First-principles data

Task: estimate the transition-state theory on ωB97M-V//r2SCAN+rVV10 result for tetrakis(dimethylamido)zirconium adsorbed on a full inhibitor layer of (dimethylamino)trimethylsilane (bound by SiMe3(NMe2) + H* → SiC3H9* + C2H7N; 3.0 per nm²) on hydroxylated m-ZrO₂(1̄11) with 4.5 × 10¹⁴ bridging OH/cm² (in-plane cell area 1.33 nm²) (remark: not checked against measurements; with estimated vibrations).
Answer: lg(k_des/s⁻¹), molecular desorption, T = 150 °C 10.7 and lg(k_des/s⁻¹), molecular desorption, T = 250 °C 12.3

Q: What does transition-state theory on optB88-vdW//r2SCAN+rVV10 give for aniline adsorbed on α-cristobalite SiO2(101) with 4.9 Cl per nm² (1.63 nm² cell) (remark: not checked against measurements)?
A: The lg(k_des/s⁻¹), molecular desorption, T = 150 °C is 11.1, the lg(k_des/s⁻¹), molecular desorption, T = 250 °C is 12.1 and the lg(k_des/s⁻¹), molecular desorption, T = 350 °C is 12.8.

Task: estimate the transition-state theory on optB88-vdW//r2SCAN+rVV10 result for tetrakis(dimethylamido)hafnium adsorbed on a full inhibitor layer of butylphosphonic acid (bound by BuPO3H2 + OH* → PC4H10O3* + H2O; 4.7 per nm²) on amorphous Ta2O5 with 4.7 OH per nm² (1.27 nm² cell) (remark: not checked against measurements; one patch of a glass that a learned potential made; the slab has a lower form; with estimated vibrations).
Answer: lg(k_des/s⁻¹), molecular desorption, T = 150 °C 8.7, lg(k_des/s⁻¹), molecular desorption, T = 250 °C 10.7 and lg(k_des/s⁻¹), molecular desorption, T = 350 °C 12.0

Q: What does transition-state theory on rev-vdW-DF2//r2SCAN+rVV10 give for WCl5 adsorbed on a full inhibitor layer of bis(dimethylamino)dimethylsilane (bound by SiMe2(NMe2)2 + H* → SiC4H12N* + C2H7N; 1.8 per nm²) on a-Al₂O₃ (7.2 OH/nm²) (in-plane cell area 1.11 nm²) (remark: not checked against measurements; it binds more strongly between the inhibitors; one patch of a glass that a learned potential made; rates may be too high at low temperature; the slab has a lower form; with estimated vibrations)?
A: The lg(k_des/s⁻¹), molecular desorption, T = 250 °C is 12.1.

Q: What does transition-state theory on optB88-vdW//r2SCAN+rVV10 give for bis(tert-butylimido)bis(dimethylamido)molybdenum adsorbed on a full inhibitor layer of butanethiol (bound by BuSH → C4H9S* + ½ H2; 5.6 per nm²) on pristine (100) surface of TiN (in-plane cell area 1.78 nm²) (remark: not checked against measurements; the reference layer relaxed to a lower form; with estimated vibrations)?
A: The lg(k_des/s⁻¹), molecular desorption, T = 150 °C is 11.2 and the lg(k_des/s⁻¹), molecular desorption, T = 250 °C is 12.9.

Task: estimate the transition-state theory on optB88-vdW//r2SCAN+rVV10 result for methoxo(methyl)bis(methylcyclopentadienyl)hafnium adsorbed on a full inhibitor layer of acetic acid (bound by AcOH → C2H3O2* + ½ H2; 7.6 per nm²) on pristine Ru(0001) (in-plane cell area 1.57 nm²) (remark: not checked against measurements; with estimated vibrations).
Answer: lg(k_des/s⁻¹), molecular desorption, T = 150 °C 10.6 and lg(k_des/s⁻¹), molecular desorption, T = 250 °C 12.2

Q: What does transition-state theory on optB88-vdW//r2SCAN+rVV10 give for dicarbonyl(cyclopentadienyl)(ethyl)ruthenium adsorbed on Si(100)-(2×1):H with one H per dimer atom (in-plane cell area 1.18 nm²) (remark: not checked against measurements)?
A: The lg(k_des/s⁻¹), molecular desorption, T = 150 °C is 10.6, the lg(k_des/s⁻¹), molecular desorption, T = 250 °C is 12.0 and the lg(k_des/s⁻¹), molecular desorption, T = 350 °C is 12.8.

Task: estimate the transition-state theory on rev-vdW-DF2//r2SCAN+rVV10 result for bis(ethylcyclopentadienyl)ruthenium adsorbed on a full inhibitor layer of acetylacetone (enol) (bound by Hacac → C5H7O2* + ½ H2; 2.7 per nm²) on bare Cu(111) (1.48 nm² cell) (remark: not checked against measurements; with estimated vibrations).
Answer: lg(k_des/s⁻¹), molecular desorption, T = 150 °C 12.3

Q: What does transition-state theory on optB88-vdW//r2SCAN+rVV10 give for tetrakis(dimethylamido)molybdenum adsorbed on a full inhibitor layer of (dimethylamino)trimethylsilane (bound by SiMe3(NMe2) → SiC5H14N* + ½ H2; 2.0 per nm²) on pristine Mo(110) (in-plane cell area 1.54 nm²) (remark: not checked against measurements; with estimated vibrations)?
A: The lg(k_des/s⁻¹), molecular desorption, T = 150 °C is 10.3, the lg(k_des/s⁻¹), molecular desorption, T = 250 °C is 11.9 and the lg(k_des/s⁻¹), molecular desorption, T = 350 °C is 13.0.

Q: What does transition-state theory on optB88-vdW//r2SCAN+rVV10 give for tetrakis(dimethylamido)hafnium adsorbed on a full inhibitor layer of acetic acid (bound by AcOH → C2H3O2* + ½ H2; 7.4 per nm²) on pristine W(110) (in-plane cell area 1.48 nm²) (remark: not checked against measurements; with estimated vibrations)?
A: The lg(k_des/s⁻¹), molecular desorption, T = 150 °C is 11.2 and the lg(k_des/s⁻¹), molecular desorption, T = 250 °C is 12.7.

Q: What does transition-state theory on rev-vdW-DF2//r2SCAN+rVV10 give for (cyclopentadienyl)tris(dimethylamido)hafnium adsorbed on a full inhibitor layer of trichloro(propyl)silane (bound by Si(nPr)Cl3 + H* → SiC3H7Cl2* + HCl; 2.6 per nm²), less one molecule per cell, on amorphous Si3N4 with 4.3 NH2 and 4.3 NH per nm² (1.16 nm² cell) (remark: not checked against measurements; one patch of a glass that a learned potential made; the slab has a lower form; with estimated vibrations)?
A: The lg(k_des/s⁻¹), molecular desorption, T = 150 °C is 12.5.

Task: estimate the transition-state theory on HSE06-D3(BJ)//r2SCAN+rVV10 result for tetrakis(ethylmethylamido)hafnium adsorbed on a full inhibitor layer of butanethiol (bound by BuSH + OH* → C4H9S* + H2O; 3.3 per nm²) on a-HfO₂ (6.7 OH/nm²) (in-plane cell area 1.19 nm²) (remark: not checked against measurements; one patch of a glass that a learned potential made; with estimated vibrations).
Answer: lg(k_des/s⁻¹), molecular desorption, T = 150 °C 11.1 and lg(k_des/s⁻¹), molecular desorption, T = 250 °C 12.9